Calculated properties

* Tb3Mg11Ru2 (P4/mmm): r²SCAN mean atomic volume 22.7 Å³/atom
* SnSbAsTe (#11): optB86b-vdW density 6.51 g/cc, total DOS at the Fermi energy 0.09 per eV per atom
* ZnCoS₂ (#156): r2SCAN+rVV10 largest local moment 2.27 μ_B, volume magnetization μ_0M 0.00 T, energy of the lowest non-ferromagnetic order relative to the ferromagnetic state -127 meV per magnetic atom
* PtAu₇In₂ (#38), without spin polarization: r²SCAN shear modulus G 22 GPa, tensile modulus 62 GPa
* AuI₂Br (#12): r2SCAN+rVV10 magnetization M 0.00 μB/atom
* SiH₃(OH) (#9): HSE calculated E_gap 6.75 eV
* BaBiO2I (Cmcm): DD-r2SCANH with spin-orbit coupling energy by which the lowest direct gap exceeds the band gap with the DD-r2SCANH functional 0.20 eV
* wolframite-type FeMoO₄: r²SCAN density 5.58 g/cc, ΔE vs. competing phases 20 meV atom⁻¹, E_coh per atom 5.52 eV per atom, total DOS at the Fermi energy 0.33 per eV per atom; vs experiment: FeMoO4 (β (MnMoO4 type, monoclinic), C2/m): density = 4.368 g/cm³ (X-ray density)